Calculated properties

kesterite Cu2ZnSnSe4 (I-4), Cr(Sn), doped with 12.5% chromium by LDA (remark: doubtful: the run may have ended in a false, metastable or unconverged electronic or spin state) -> net spin moment of the cell 0.000 μB, largest spin moment on one atom 0.000 μB
Ir3RhAl4 (I4/mmm), (100) surface, 6.3 Å film by PBEsol -> work function 5.04 eV
InAl2P3 (R3), Ge(Al) (site 1 of 2), substituted fraction x = 1/16 by r²SCAN -> net spin moment of the cell 1 μB, largest spin moment on one atom 0.148 μB
Zr5Ru4Ni(110) surface (P4/mmm), film thickness 6.8 Å by HSE12s -> theoretical band gap 0.00 eV